{"formula": "amorphous phase of InGaZnO4 (270 K/ps quench)", "case": "Ga atom (neighbours O at 1.84, 1.85, 1.85 and 1.90 Å; nearest metal Ga at 3.05 Å; 4.12 Å from the defect) at an O vacancy (charge +1; the missing O was bonded to 1 In, 1 Ga and 2 Zn; nearest metals Ga at 1.6 Å, Zn at 2.1 Å, In at 2.3 Å, Zn at 2.7 Å and Ga at 3.4 Å)", "xc": "HSE06 on r²SCAN geometries", "remark": "a learned potential made the glass; the structure isn't a minimum in HSE06; this form is never the stable one in HSE06", "s-orbital spin population in the atom's PAW sphere [electrons]": 0.003, "p component of the local spin magnetization in the PAW sphere [electrons]": 0.006, "spin-up minus spin-down d occupation in the atom's PAW sphere [electrons]": 0.001}